compound  symmetry  case  method  result
K2MgCoH6  P-3  neutral interstitial H, 30-atom cell  DFT-LDA  density of states within about 0.4 eV of the Fermi level 0.184 states/eV per atom
Sc2MnNi2  C2/m  neutral Mn-site vacancy, 30-atom cell  HSE  density of states within about 0.4 eV of the Fermi level 0.521 states/eV per atom; spin polarisation near the Fermi level -0.96 %; net spin moment of the cell 4.685 μB; largest spin moment on one atom 4.186 μB
Ti5Pt3  P63/mcm  -  HSE  density of states within about 0.4 eV of the Fermi level 0.640 states/eV per atom
Ti6C2NO3  C2/m  neutral Ti-site vacancy (site 2 of 2), 36-atom cell  HSE  density of states within about 0.4 eV of the Fermi level 0.277 states/eV per atom